Simulation summary

* TaW2 (Cmmm): DFT (r2SCAN) density of states within about 0.2 eV of the Fermi level 0.420 states/eV per atom, Drude plasma energy (mean over directions) 6.971 eV, resistivity times mean free path, ρλ (mean over directions) 9.564 10⁻¹⁶ Ω m²